Simulation summary

Q: What does r2SCAN+rVV10 give for CsPuSe2 [R-3m]?
A: The magnetic moment is 1.25 μ_B/atom.

Q: What does r²SCAN give for Sc2AuZn3 [Fmmm]?
A: The CIELAB lightness L* is 76, the color coordinate a* is 6, the CIELAB b* is 5 and the C* value in CIELAB color space is 7.

Q: What does r2SCAN+U give for Np3CmO8 [P-1]?
A: The average volume per atom is 13.4 Å³ per atom.

Task: estimate the r²SCAN result for YbCoGa5 [P4/mmm].
Answer: ε″ (interband, 0.5 eV) 40, ε″ (interband, 0.75 eV) 35, ε″ (interband, 1 eV) 30, ε″ (interband, 1.25 eV) 29, ε″ (interband, 1.5 eV) 26 and ε″ (interband, 2 eV) 25

Task: estimate the r²SCAN result for Cs5RbAu6 [Immm].
Answer: avg. Bader vol. (Cs) 35.8 Å^3, avg. Bader vol. (Rb) 27.9 Å^3 and avg. Bader vol. (Au) 42.2 Å^3

Q: What does r²SCAN give for Y8Ge3SeS4 [R-3m]?
A: The DOS(E_F) is 0.22 per eV per atom.

Task: estimate the r²SCAN result for FePd3 [P6_3/mmc].
Answer: principal EFG component V_zz at the Fe site -1.45 ×10²¹ V/m², asymmetry parameter η of the Fe EFG tensor 0.00, principal EFG component V_zz at the Pd site 1.59 ×10²¹ V/m², asymmetry parameter η of the Pd EFG tensor 0.72, magnitude of the Pd quadrupole coupling constant 25.4 MHz and highest-frequency Pd NQR line 7.04 MHz

Q: What does r²SCAN give for LaCuSn [P63/mmc]?
A: The reflectivity at 450 nm is 39 %, the reflectivity at 550 nm is 40 %, the reflectivity at 633 nm is 45 % and the reflectivity at 650 nm is 46 %.